We ran r2SCAN+U on MnTiO4 (space group I41md) and found that its theoretical band gap Eg is 1.4 eV.

When monoclinic Al2O3 (alumina) (space group C2/m) is calculated with DFT-HSE06, the theoretical band gap Eg is 5.6 eV. In the lab, Al2O3 (sapphire, R-3c) shows a band gap of 9.0 eV.

We ran DFT-HSE06 on Ga3AlN4 (space group I-42m) and found that its theoretical band gap Eg is 3.6 eV. As measured, Al0.25Ga0.75N (alloy) has an optical gap of 4.2 eV (film, nanostructure, 10 K, approximate absorption edge, waveguide layer in GaN quantum dot heterostructure, photoluminescence excitation).

We ran r2SCANh on TlLaO2 (space group R-3m) and found that its theoretical band gap Eg is 2.8 eV.